We ran PBEsol on a sheet of HfZrSe4 and found that its formation energy per atom is -1.3 eV atom⁻¹.
We ran PBE on CdMgZn2S2Se2 [P2] and found that its conduction-band effective mass is 0.15 mₑ.
We ran PBE on MgLaGa [P-62m] and found that its bulk modulus B_0 is 50 GPa.
We ran PET-OMat-S (machine-learned potential) on HfZrO4 [Pc] and found that its average volume per atom is 12 Å³ per atom.
When MgGe3O4 [Amm2] is calculated with r2SCAN, the conduction-band effective mass is 0.43 mₑ.
We ran PW91 on the (10-10) surface of MgNi2O3 [P-3m1] (5.1 Å film) and found that its net magnetization is 0.3 μ_B/atom.
We ran PBE on BaSrPd4As4 [C2/m] and found that its density of states N(E) averaged over approximately E_F ± 0.4 eV is 0.461 states/eV per atom.
We ran PW91 on Sc2TaNbRu4Si4 [Pm] and found that its calculated band-gap energy is 0.0 eV.
When the (10-10) facet of NiAs-type SnCu (14.2 Å thick) is calculated with PBEsol, the work function is 4.4 eV.
When an atomically thin sheet of ordered Mo0.5W0.5S2 is calculated with PBEsol, the calculated width of the largest electronic gap close to E_F is 1.812 eV and the calculated energy separation between the highest filled and lowest empty states is 1.812 eV.
When the (110) facet of TiCoCuAl [P4mm] (9.9 Å thick) is calculated with PBEsol, the density of states N(E) averaged over approximately E_F ± 0.2 eV is 0.789 states/eV per atom.
When a neutral vacancy on the Al sublattice (site 2 of 2) in GaAl2As3 [P3m1] (24-atom host supercell) is calculated with PBE, the calculated width of the largest electronic gap close to E_F is 0.893 eV and the calculated energy separation between the highest filled and lowest empty states is 0.000 eV.
We ran r2SCAN on the (110) facet of zinc-blende Si0.5Ge0.5 (H-terminated 21.8 Å slab) and found that its slab thickness between the outermost non-H nuclei is 19.55 angstrom and its minimum pair distance r_min (H atoms omitted) is 2.383 angstrom.
We ran rSCAN on Li4Zn3CdAs4 [P-43m] (remark: doubtful: it includes the strain energy of another functional's geometry) and found that its energy of mixing ΔE_mix (reference states: LiCdAs and LiZnAs, both in space group F-43m) is 8.119 meV/atom.
When the (001) facet of MnP-type NiSi [Pnma] (13.8 Å thick) is calculated with PET-OMat-S (machine-learned potential), the surface energy per unit area is 1.8 J m-2.
We ran PET-MAD-S 1.6 (machine-learned potential) on In3AlGaP5 [Cm] and found that its longitudinal wave speed c_L in a polycrystal is 5.299 km/s, its transverse elastic wave velocity in the polycrystal is 2.956 km/s and its Debye temperature Θ_D from the average sound velocity is 342.4 K.
We ran LDA on MnBi2Se2Te2 [R-3m] and found that its largest local spin magnetic moment μ_spin is 4.358 μ_B.
When a neutral Ti-on-Hf antisite in HfZrTiN3 [P3m1] (24-atom cell) is calculated with PBEsol, the density of states N(E) averaged over approximately E_F ± 0.4 eV is 0.360 states/eV per atom.
When a neutral Se-on-S antisite in a sheet of WSSe (36-atom simulation cell, biaxially strained in-plane by -1%) is calculated with GFN1-xTB (tight binding), the calculated width of the largest electronic gap close to E_F is 2.230 eV and the calculated energy separation between the highest filled and lowest empty states is 2.230 eV.
When the (11-20) surface of Si4C [R3m] (5.2 Å film) is calculated with r2SCAN, the average nearest-neighbor distance is 2.077 angstrom, the extent of the slab's atomic coordinates along the surface normal is 4.602 angstrom and the minimum interatomic distance is 1.630 angstrom.
We ran PBE on the (11-20) surface of VTiCN [R3m] (5.9 Å film) and found that its work function is 3.9 eV.
When a Sb atom occupying a Pb lattice site (site 2 of 4) in ordered PbSe0.125Te0.875 [C2/m] (6.25% Sb-doped) is calculated with PBE, the unit-cell parameter a is 29.87 angstrom, the lattice parameter b is 4.593 angstrom, the c-axis length is 8.055 angstrom, the mean dopant-site bond length (CN = 6) is 3.151 angstrom and the relative change in volume per atom is -0.590 %.
We ran PBE+D3(BJ) on an atomically thin sheet of SiS2 [P2_1/c] (N = 3 layers) and found that its cleavage energy is 0.3 J m-2.
We ran r2SCAN on the (10-10) facet of NbMnGe [P-62m] (11.0 Å thick) and found that its calculated band-gap energy is 0.0 eV.
We ran PBE on a sheet of CdPTe3 [R-3] (2 layers) and found that its calculated band-gap energy is 0.6 eV.
When a neutral S-on-Se antisite (site 2 of 3) in In2SeS [Cm] (36-atom cell) is calculated with HSE06@PBE, the calculated width of the largest electronic gap close to E_F is 1.087 eV and the calculated energy separation between the highest filled and lowest empty states is 1.087 eV.
We ran PBEsol on K4TaBiSb2O12 [I4/mmm] (remark: doubtful: it includes the strain energy of another functional's geometry) and found that its energy of mixing ΔE_mix (reference states: K2TaSbO6 and K2BiSbO6, both in space group P4/mmm) is -0.975 meV/atom.
When the (11-20) facet of ordered AlAs0.5Sb0.5 [R3m] (6.2 Å thick) is calculated with PBEsol (remark: doubtful), the work function is 5.1 eV.
We ran PBEsol on a neutral Ti-on-Si antisite (site 2 of 3) in Ti4Si3Ge [P2/m] (32-atom cell) and found that its density of states N(E) averaged over approximately E_F ± 0.4 eV is 0.688 states/eV per atom.
Measurements on In2O3 (Ia-3) find a formation enthalpy of -221.5 kcal/mol (298 K). We ran r2SCAN on In2O3 [P21/m] and found that its formation energy per atom is -1.8 eV atom⁻¹.
When Nb2TiVSe8 [C2/m] is calculated with PBE (remark: doubtful: it includes the strain energy of another functional's geometry), the formation energy per atom is -0.7 eV atom⁻¹.
When the (010) surface of Si2N2O [Cmc21] (5.5 Å film) is calculated with PBEsol (remark: doubtful: it includes the strain energy of another functional's geometry), the surface energy per unit area is 2.2 J m-2.